DFT results

According to optB88-vdW//r²SCAN+rVV10, the reaction Ru(tmm)(CO)3 → RuC7H6O3* (in which the surface's Si-N bond parts; Ru(tmm)(CO)3 = tricarbonyl(trimethylenemethane)ruthenium) on NH₂/OH/NH-terminated amorphous Si₂N₂O (1.7, 3.4 and 3.4 groups/nm², respectively) (1.18 nm² cell) (remark: r2SCAN+rVV10 missed its lab check on barriers; its edge-sharing tetrahedra may be unusually reactive; one patch of a glass that a learned potential made; the slab has a lower form) has an activation barrier from the adsorbed state of 2.15 eV and an ETS relative to the separated reactants of 1.29 eV. According to RPBE//r²SCAN+rVV10, the reaction GaH(g) + H* → GaH2* (insertion in a surface bond) at a surface N atom on H-covered GaN(000-1) (H on three top atoms in four, 1.05 nm² cell) (remark: not checked against measurements) has an activation energy from the adsorbed state of 1.24 eV, an ETS relative to separated reactants of 0.43 eV and an Ea,rev of 1.30 eV. According to RPBE//r²SCAN+rVV10, the ligand transfer F* + GeCl4 → Cl* + GeFCl3, which hands Cl to a top Zr atom (originally bonded to 6 F) on ZrF₄(100) in the β phase (1.54 nm² cell) (remark: r2SCAN+rVV10 missed its lab check on barriers) has an activation energy from the adsorbed state of 0.77 eV, a transition state energy with respect to the separated reactants of 1.42 eV, an activation energy of the reverse reaction, measured from the adsorbed products of 0.25 eV and an overall barrier including desorption (largest rise from any state to a later one) of 1.42 eV. At the rev-vdW-DF2//r²SCAN+rVV10 level, the reaction O-H* + AlMe2(OiPr) → O-AlMe(OiPr)* + CH4 (first ligand exchange) on hydroxylated monoclinic HfO2(-111), with 2.3 terminal OH and 2.3 bridging OH per nm² (1.31 nm² cell) (remark: r2SCAN+rVV10 missed its lab check on barriers) shows an activation energy from the adsorbed state of 0.60 eV, a TS energy relative to isolated reactants of -2.22 eV and a reverse barrier height measured from the adsorbed product state of 1.87 eV. According to r²SCAN+rVV10, the reaction GeH3* + H* → GeH2* + H2(g) (elimination from an adsorbed fragment; the group's H leaves with the other site's H) at two bonded surface atoms (Ge-GeH3 and Ge-H) on otherwise H-terminated Si(110) (1.25 nm² cell) (remark: not checked against measurements; may be too high, as the path was followed without spin) has a forward reaction barrier, Ea,fwd of 1.99 eV. At the r²SCAN+rVV10 level, the etch step (*Si)2SiF2 + H(g) → (*Si)SiHF2 + *Si• (H• breaking the Si-Si back bond; once the site has reacted with 1 F2) on mono-F-terminated Si(100)-(2×1) (one F bonded to each dimer atom) (1.18 nm² cell) (remark: this method missed its lab check on barriers; no saddle was found; semilocal DFT tends to lower or remove radicals' barriers) shows a reaction barrier with respect to the path's starting point of 0.00 eV. At the optB88-vdW//r²SCAN+rVV10 level, the reaction BuSH → C4H9S* + H* (by C-H scission; BuSH = butanethiol) on bare Rh(111) slab (0.99 nm² cell) (remark: r2SCAN+rVV10 missed its lab check on barriers; a lower path may exist; its electronic state is in doubt; r2SCAN+rVV10's magnetism here may be an artefact) shows an activation barrier from the adsorbed state of 0.72 eV and an ETS relative to the separated reactants of -0.90 eV. At the RPBE//r²SCAN+rVV10 level, the reaction O-H* + SnBr4 → O-SnBr3* + HBr (first ligand exchange) on hydroxylated wurtzite ZnO(0001), with 5.6 bridging OH per nm² (1.08 nm² cell) (remark: r2SCAN+rVV10 missed its lab check on barriers; a higher saddle may lie on the way; the polar slab has an unscreened field; the saddle covers only a later part of the step; the saddle may be that of another motion) shows an activation energy from the adsorbed state of 2.17 eV, an ETS relative to separated reactants of 1.03 eV, a reverse reaction barrier relative to the adsorbed product state of 0.09 eV and an overall energy barrier including desorption (largest rise from any state to a later one) of 2.17 eV. According to optB88-vdW//r²SCAN+rVV10, the reaction CH3O3S* + H* → MeSO3H at a full inhibitor layer of methanesulfonic acid (bound by MeSO3H + OH* → CH3SO3* + H2O; 0.7 per nm²) on methyl-terminated amorphous SiO₂ with residual OH (2.8 Si-CH₃ and 1.4 OH per nm²), a model of SiOCH (1.45 nm² cell) (remark: r2SCAN+rVV10 missed its lab check on layers' densities and losses; a lower path may exist; one patch of a glass that a learned potential made; the products lie above the transition state; the saddle may be that of another motion; the slab may have a lower form) has an activation energy (E_act) of 1.05 eV. At the rev-vdW-DF2 on r²SCAN+rVV10 geometries level, the reaction Si-C + H2 → Si-H + H-C of one molecule with one Si-C bond in hydrogenated a-SiC containing 42 atom % H (Si₄₀C₄₄H₆₀ supercell) (at the bond with the lowest transition state found) (remark: barely checked against measurements; the glass is a bond-switching model; probably about 0.2 eV too low, to judge by coupled cluster on molecules) shows an activation barrier ΔE‡ referenced to the molecule's most stable precursor state at the bond of 1.21 eV. According to rev-vdW-DF2//r²SCAN+rVV10, the etch step (*N)SiF3 + NH3(g) → *NH + SiF3(NH2)(g) (NH3 breaking the last Si-N back bond; once the site has reacted with 2 HF) on β-Si₃N₄(0001) terminated with 6.0 NH₂/nm² and 6.0 NH/nm² (1.50 nm² cell) (remark: r2SCAN+rVV10 missed its lab check on barriers; a higher saddle may lie on the way; the saddle covers only a later part of the step) has an activation energy from the adsorbed state of 0.94 eV and a transition state energy with respect to the separated reactants of 0.38 eV. According to rev-vdW-DF2//r²SCAN+rVV10, the reaction AlEt3 → AlEt2* + Et* (AlEt3 = triethylaluminium) on bare W(110) slab (1.13 nm² cell) (remark: r2SCAN+rVV10 missed its lab check on barriers; a lower path may exist; a lower, reacted state exists; the saddle may be that of another motion) has an activation barrier from the adsorbed state of -0.01 eV. At the ωB97M-V//r²SCAN+rVV10 level, the reaction O-H* + Si(nPr)Cl3 → O-Si(nPr)Cl2* + HCl (Si(nPr)Cl3 = trichloro(propyl)silane) on amorphous Al₂O₃ with 7.2 OH per 100 Å² of surface (1.11 nm² cell) (remark: r2SCAN+rVV10 missed its lab check on barriers; includes a surface proton's move; one patch of a glass that a learned potential made; other bonds change too; the slab has a lower form) shows an activation barrier from the adsorbed state of 0.26 eV. At the optB88-vdW//r²SCAN+rVV10 level, the reaction Ru(chd)(CO)3 → Ru(chd)(CO)2* + CO (Ru(chd)(CO)3 = tricarbonyl(1,3-cyclohexadiene)ruthenium) on AlN(0001) with three NH₂ and one NH₃ per four surface Al atoms (1.00 nm² cell) (remark: r2SCAN+rVV10 missed its lab check on barriers; the polar slab has an unscreened field) shows an activation barrier from the adsorbed state of 1.98 eV and an ETS relative to the separated reactants of 1.26 eV. According to r²SCAN+rVV10, the reaction BH3(g) → BH2* + H* (dissociative adsorption) at the two atoms of one dimer (bare Si and bare Si) on bare Si₀.₂₅Ge₀.₇₅(001)-2×1 surface (2.51 nm² cell) (remark: this method missed its lab check on barriers; one random arrangement of the alloy) has an activation energy from the adsorbed state of 0.09 eV, an ETS relative to separated reactants of -2.08 eV and an Ea,rev of 0.02 eV. According to r²SCAN+rVV10, the reaction Ru(C6H6)(chd) → C12H13Ru* + H* (by C-H scission; Ru(C6H6)(chd) = (benzene)(1,3-cyclohexadiene)ruthenium) on bare Mo(110) slab (1.12 nm² cell) (remark: this method missed its lab check on barriers; crowded by its periodic images; the adsorbed molecule has a nearly broken bond) has an activation barrier from the adsorbed state of 1.46 eV. At the HSE06-D3(BJ)//r²SCAN+rVV10 level, the reaction MoOF4 → MoOF3* + F* on hydroxylated monoclinic ZrO2(-111), with 4.5 bridging OH per nm² (1.33 nm² cell) (remark: r2SCAN+rVV10 missed its lab check on barriers; includes a rearrangement of the surface) shows an activation barrier from the adsorbed state of 1.56 eV. At the PBE0-D3(BJ) on r²SCAN+rVV10 geometries level, the reaction Si-H + H2O → Si-OH + H2 of one molecule with one Si-H bond in hydrogenated a-SiCN containing 21 atom % H (Si₄₆N₃₂C₂₆H₂₈ supercell) (at one 1.49 Å bond picked as typical, with the attacked Si bonded to 1 H, 1 N and 2 C, and the leaving H to 1 Si) (remark: barely checked against measurements; the glass is a bond-switching model; other bonds change too; this glass's gap and easiest reactions may be those of defects; probably about 0.2 eV too low, to judge by coupled cluster on molecules) shows an activation barrier ΔE‡ referenced to the molecule's most stable precursor state at the bond of 1.84 eV. At the HSE06-D3(BJ)//r²SCAN+rVV10 level, the reaction BH3(g) → BH2* + H* (dissociative adsorption; BH2 goes to the Ge atom and H to the Si atom) at the two atoms of one dimer (bare Si and bare Ge) on clean Si₀.₇₅Ge₀.₂₅(001)-(2×1) strained to Si (−1.0%) (2.36 nm² cell) (remark: r2SCAN+rVV10 missed its lab check on barriers; one random arrangement of the alloy) shows an activation energy from the adsorbed state of 0.14 eV and an ETS relative to separated reactants of -1.66 eV. At the HSE06-D3(BJ)//r²SCAN+rVV10 level, the reaction O-H* + MoOF4 → O-MoOF3* + HF on amorphous WO₃ with 4.1 OH/nm² (model of the native oxide on W) (1.46 nm² cell) (remark: r2SCAN+rVV10 missed its lab check on barriers; an unconfirmed saddle; one patch of a glass that a learned potential made) shows an activation barrier from the adsorbed state of 0.46 eV and an ETS relative to the separated reactants of -0.54 eV. According to r²SCAN on r²SCAN+rVV10 geometries, the reaction B-N + H2 → B-H + H-N of one molecule with one B-N bond in amorphous BN with sp² bonding (at the bond with the lowest transition state found) (remark: barely checked against measurements; the glass is a bond-switching model; probably about 0.2 eV too low, to judge by coupled cluster on molecules; the H passes by way of another atom) has an activation barrier ΔE‡ referenced to the molecule's most stable precursor state at the bond of 0.36 eV. At the RPBE//r²SCAN+rVV10 level, the reaction NH2* + H* → NH3(g) (recombinative desorption) at two neighbouring top atoms (B-NH2 and Ga-H) on otherwise H-covered GaN(0001) (H on three top atoms in four, 1.05 nm² cell) (remark: r2SCAN+rVV10 missed its lab check on barriers; the reference surface relaxed to a lower form) shows a forward reaction barrier, Ea,fwd of 1.26 eV, a reverse reaction barrier relative to the adsorbed product state of 0.52 eV and an overall energy barrier including desorption (largest rise from any state to a later one) of 1.26 eV. At the ωB97M-V//r²SCAN+rVV10 level, the reaction Br* + H* → HBr(g) (recombinative desorption) at two bonded surface atoms (Si-Br and C-H) on otherwise H-covered (112̄0) surface of 4H-SiC (1.07 nm² cell) (remark: r2SCAN+rVV10 missed its lab check on barriers; the saddle may be that of another motion) shows a forward reaction barrier, Ea,fwd of 3.76 eV, a reverse reaction barrier relative to the adsorbed product state of 0.04 eV and an overall energy barrier including desorption (largest rise from any state to a later one) of 4.12 eV. At the rev-vdW-DF2 on r²SCAN+rVV10 geometries level, the reaction Ge-S + H2O → Ge-OH + H-S of one molecule with one Ge-S bond in amorphous GeS2 (mean over 3 typical bonds) (remark: barely checked against measurements; a learned potential made the glass; probably about 0.2 eV too low, to judge by coupled cluster on molecules; a higher saddle may lie on the way; at some sites a higher saddle may lie on the way; at some sites it includes the molecule's move from another atom, where it may react more easily) shows an activation barrier ΔE‡ referenced to the molecule's most stable precursor state at the bond of 0.88 eV. At the RPBE//r²SCAN+rVV10 level, the reaction O-H* + O-AlMe(OiPr)* → (O)2Al(OiPr)* + CH4 (later ligand exchange; following O-H* + AlMe2(OiPr) → O-AlMe(OiPr)* + CH4; the grafted Al is bonded to two O of the surface) on amorphous InGaZnO₄ with 6.9×10¹⁴ OH/cm² (1.16 nm² cell) (remark: r2SCAN+rVV10 missed its lab check on barriers; one patch of a glass that a learned potential made) shows a forward reaction barrier, Ea,fwd of 1.99 eV and a reverse activation energy from an intermediate of 1.69 eV. At the RPBE//r²SCAN+rVV10 level, the etch step HF(g) → F (on 1 Ti) + H (on 1 O) (HF splitting its H-F bond, starting over Ti and O) on bare anatase TiO₂(101) (1.16 nm² cell) (remark: not checked against measurements) shows an activation energy from the adsorbed state of 0.20 eV, a transition state energy with respect to the separated reactants of -0.01 eV and a reverse reaction barrier of 0.67 eV. According to rev-vdW-DF2//r²SCAN+rVV10, the reaction Mo(PhEt)2 → C16H19Mo* + H* (by C-H scission, on the surface's metal atoms; Mo(PhEt)2 = bis(ethylbenzene)molybdenum) at a full inhibitor layer of aniline (bound by aniline → C6H6N* + ½ H2; 4.5 per nm²), less one molecule per cell, on clean TiN(100) surface (1.78 nm² cell) (remark: not checked against measurements; other bonds change too) has an activation barrier from the adsorbed state of 1.77 eV. At the RPBE//r²SCAN+rVV10 level, the reaction Hacac → C5H7O2* + H* (by C-H scission, with further changes of bonds; Hacac = acetylacetone (enol)) on clean TiSi₂(001) with the C54 structure (1.57 nm² cell) (remark: r2SCAN+rVV10 missed its lab check on barriers; the slab has a lower form) shows an activation barrier from the adsorbed state of 1.52 eV and an ETS relative to the separated reactants of 0.76 eV.